With r²SCAN, we obtain for a neutral Cu-on-Ni antisite in Ni2Cu7 (space group P-62m) (27-atom cell, Ni-rich) an E_f of -0.3 eV.

Calculations on a 2D sheet of Hf1 Pt2 S6 (space group R-3) (3 layers) with HSE06+D3 yield a cleavage energy E_cl of 0.3 J/m².